First-principles data

Calculations on a Ga atom (bonded to 5 O at 1.86 to 2.03 Å) in amorphous InGaO_x (In/Ga = 1/2) (quenched structure 8, no defects) with r²SCAN with semicore states (remark: such values missed their lab check; a learned potential made the glass; the sign means little, as η is near 1) yield a ⁷¹Ga quadrupolar coupling constant C_Q of 14.4 MHz.
With LAK on r²SCAN geometries, we obtain for a Ga atom (bonded to 4 O; 3.81 Å from the defect) at an O vacancy (charge 0; the missing O was bonded to 2 Ga and 1 Zn; nearest metals Ga at 1.6 Å, Ga at 1.6 Å, Zn at 2.3 Å, Ga at 2.9 Å and Ga at 3.2 Å) in amorphous GaZnO_x (Ga/Zn = 5/1) (remark: such values missed their lab check; a learned potential made the glass) a ⁷¹Ga quadrupolar coupling constant C_Q of 25.0 MHz.
Calculations on a Ga atom (bonded to 5 O at 1.81 to 2.08 Å) in amorphous GaZnO_x (Ga/Zn = 2/1) (quenched structure 4, no defects) with r²SCAN with semicore states (remark: such values missed their lab check; a learned potential made the glass) yield a ⁷¹Ga quadrupolar coupling constant C_Q of -21.0 MHz.
With LAK on r²SCAN geometries, we obtain for a Ga atom (with a share of the trapped electrons; neighbours O at 1.94, 2.00, 2.01 and 2.20 Å; nearest metal Ga at 2.54 Å; 3.38 Å from the defect) at interstitial H (charge -1; as a hydroxyl; nearest metals Ga at 2.4 Å, Ga at 2.5 Å, Ga at 2.5 Å, Ga at 2.7 Å and Ga at 2.8 Å) in amorphous InGaO_x (In/Ga = 1/5) (remark: such values missed their lab check; a learned potential made the glass; metals trap two of the electrons, and in HSE06 such forms are almost never as stable as charge +1) a ⁷¹Ga quadrupolar coupling constant C_Q of -15.3 MHz and a quadrupolar asymmetry parameter ηQ of 0.12.
Calculations on a Ga atom (bonded to 6 O; 3.82 Å from the defect) at an O vacancy holding two H (charge +2; as one H on metal and a hydroxyl; the missing O was bonded to 3 Ga; nearest metals Ga at 1.8 Å, Ga at 1.8 Å, Ga at 2.3 Å, Ga at 2.9 Å and Ga at 3.3 Å) in amorphous Ga2O3 with HSE06 on r²SCAN geometries (remark: such values missed their lab check; a learned potential made the glass; the sign means little, as η is near 1) yield a ⁷¹Ga quadrupolar coupling constant C_Q of -13.1 MHz.